Compound  System  Method  Remark  IIR per cell (E ⊥ surface) [km/mol]
hydroxylated (101) face of α-cristobalite SiO₂ with 4.9 OH nm⁻² present as single silanols  band of the rock of CH3 bonded to N (the 2nd highest in wavenumber of 3 such; 3 modes per cell) at the reacting site after the step Mg-O-H* + Hf(NMe2)4 → Mg-O-Hf(NMe2)3* + HNMe2 (earlier: MgCp2 binds at O-H and loses Cp as CpH, then H2O replaces the grafted group's Cp with OH, releasing CpH), 1.6 nm² cell  rev-vdW-DF2  not checked against measurements; the product may have lower forms  3.1
OH-terminated amorphous InGaZnO₄ (6.9 OH nm⁻²)  band of the bend of OH bonded to Ga and In (the 4th highest in wavenumber of 4 such; one mode per cell) at the reacting site before the step O-H* + MoO2Cl2 → O-MoO2Cl* + HCl, 1.2 nm² cell  PBEsol  not checked against measurements; one small patch, and a learned potential made the glass; less sure, as it couples to atoms that were held  17
hydroxylated monoclinic HfO₂(1̄11) with terminal and bridging OH densities of 2.3 and 2.3 nm⁻² respectively  band of the Mo-O stretch of OH bonded to Hf and Mo (one mode per cell) at the reacting site after the step O-MoF5* + H2O → O-MoF4(OH)* + HF (earlier: MoF6 binds at O-H and loses F as HF), 1.3 nm² cell  rev-vdW-DF2  not checked against measurements; other bonds also changed, which the equation doesn't show; the product may have lower forms  2.1
Mo(110) with no preadsorbed species  band of the O-C stretch of CH3 bonded to O (one mode per cell) at the reacting site before the step OMe* → H2C=O* + H* (earlier: OMe is adsorbed alone), 1.1 nm² cell  rev-vdW-DF2  not checked against measurements  44